Task: estimate the r2SCAN+rVV10 result for wurtzite BeO with Mg on 16.7% of the cation sites (stress-free, one quasi-random Be40Mg8O48 cell, uniform polarization reversal through the layered hexagonal structure).
Answer: V‡ per cation site 16.41 Å3, ratio of lattice constants c/a at the transition state 1.715 and calculated energy gap (at the transition state) 5.97 eV

Task: estimate the optB88-vdW//rev-vdW-DF2 result for CHCNH* on Al/Cu-terminated θ-CuAl2(101) (remark: the same calculation in rev-vdW-DF2 missed its lab check).
Answer: ΔEf (vs. CH4(g), NH3(g), H2(g)) 2.93 eV

Task: estimate the PBE0-D3(BJ)/SMD//B3LYP-D4 result for the aqueous Si(CH2SiH3)(OH)2-NHSiH3 + H3PO4 + H3O⁺ reaction (Si–N cleavage, SiCN cluster model) (3 further explicit waters, etchant at 1 mol/L, its parts already together, associative path) (remark: this method missed its lab check; the change with temperature is unreliable; ωB97M-V's Si-N barriers are far below those from measured etch rates).
Answer: decadic logarithm of the Eyring–Polanyi rate per bond in s⁻¹ at 80 °C with the pre-formed etchant complex at 1 mol dm⁻³ 5.0 and decadic logarithm of the Eyring–Polanyi rate per bond in s⁻¹ at 160 °C with the pre-formed etchant complex at 1 mol dm⁻³ 4.3

Task: estimate the ωB97X-D3(BJ) result for the transition state of the gas-phase protolysis Ti(CH3)2Cp2 + HI → Ti(CH3)Cp2I + CH4 (singlet path, step 2 of 2).
Answer: H–C distance (bond formed in the reaction) 1.11 angstrom and H–C Mayer BO (bond made in the reaction) 0.83

Q: What does r2SCAN+rVV10//rev-vdW-DF2 give for the reaction Ir(acac)3(g) + 3/4 CH3OH(g) → Ir(s) + 3 Hacac(g) + 3/4 CO(g) (Hacac: acetylacetone (enol), acac: acetylacetonate) (remark: this method missed its lab check, putting depositions too far uphill)?
A: The electronic energy of reaction is 0.09 eV, the ΔG at 200 °C with each gas at 1 bar is -1.88 eV, the ΔG at 300 °C with each gas at 1 bar is -2.24 eV and the ΔG at 400 °C with each gas at 1 bar is -2.60 eV.

Task: estimate the DFT (PBEsol) result for rocksalt-structured GaN with 4.17% of its cation sites taken by Ca and 4.17% by Ge (stress-free, one quasi-random Ga44Ca2Ge2N48 cell) (remark: the same calculation in HSE06 missed its lab check).
Answer: calculated energy gap (counting any defect levels) 0.33 eV

Task: estimate the hybrid DFT (HSE06) result for an O vacancy close to the SiO2/Si0.75Ge0.25(001) interface, with unstrained Si0.75Ge0.25 (3.1 Å into the amorphous SiO2 from interface 1, at a site bonded to 2 Si) (remark: one site in one model; one charge is only metastable; not converged with the cell's size; this method missed its lab check).
Answer: E(+2/+1) − EV, with EV of Si0.75Ge0.25 -0.46 eV, thermodynamic transition level (+2/+1), energy below the conduction band edge of Si0.75Ge0.25 1.46 eV, +2/+1 trap level above the valence band edge of amorphous SiO2 3.66 eV, EC − Et (+2/+1, a-SiO2) 3.81 eV, E(+2/0) − EV, with EV of Si0.75Ge0.25 -1.43 eV and thermodynamic transition level (+2/0), energy below the conduction band edge of Si0.75Ge0.25 2.44 eV

Q: What does transition-state theory on RPBE//r2SCAN+rVV10 give for the reaction O-H* + O-SnBr3* → (O)2SnBr2* + HBr (later ligand exchange; following O-H* + SnBr4 → O-SnBr3* + HBr; the grafted Sn is bonded to one O of the surface) on amorphous SiO2 with 4.1 OH per nm² (1.45 nm² cell) (remark: r2SCAN+rVV10 missed its lab check on barriers; one patch of a glass that a learned potential made)?
A: The log10[k(100 °C)/s⁻¹] is -4.4, the log10[k(200 °C)/s⁻¹] is -0.9, the log10[k(300 °C)/s⁻¹] is 1.4 and the log10[k(400 °C)/s⁻¹] is 3.0.

Task: estimate the DFT-LDA result for wurtzite Al0.67Sc0.33N with 4.17% Ca and 4.17% Hf on the cation sublattice (stress-free, one quasi-random Al28Sc16Hf2Ca2N48 cell, uniform polarization reversal through the layered hexagonal structure) (remark: the same calculation in r2SCAN+rVV10 missed its lab check; real films switch at far lower fields).
Answer: forward intrinsic coercive field (maximum-slope estimate from the switching path) 6.1 MV/cm and theoretical intrinsic coercivity from the steepest slope of the polarization-reversal path, backward 4.6 MV/cm

Q: What does LDA on r2SCAN+rVV10 geometries give for a polar Pca2_1 Hf0.5Zr0.5O2(001) slab between the Ti faces of two TiN(111) electrodes shorted together (8 cation planes thick, ordered alloy, rock-salt TiN strained to fit the film, single domain, polarization counted from cubic fluorite, with Ge in place of all the outermost cations at its top interface, at the bottom electrode) (remark: the same calculation in r2SCAN+rVV10 missed its lab check; an interface reacted; includes any change in the interface's bonding)?
A: The ΔΦB for electrons (P away from electrode − P toward electrode) is 0.48 eV.

Q: What does LDA + Kubo-Greenwood on PBEsol geometries give for randomly placed Re atoms on Ru sites in ruthenium metal (space group P6_3/mmc) (25.0 per 100 lattice sites, atoms at rest, averaged over directions)?
A: The ρ_res is 12.7 μΩ·cm and the concentration-normalised residual resistivity of the defects is 0.51 μΩ cm per % of sites.

Task: estimate the r2SCAN on HSE06 geometries result for a C–La defect pair (C_O–La_Hf) in o-hafnia (space group Pca2_1) (charge 0, spin 1/2, on the O site with 4 Hf at a mean 2.18 Å, about C1 symmetry, nucleus: Hf with 7 O at 1.99 to 2.61 Å and 1 C at 2.14 Å, 2.14 Å from the atom with the most spin) (remark: the electron may be partly the host's own; the isotropic part lacks core polarization).
Answer: ¹⁷⁷Hf isotropic hyperfine parameter a_iso -19.9 MHz and axial part (A∥ − A_iso)/2 of the ¹⁷⁷Hf hyperfine tensor 1.00 MHz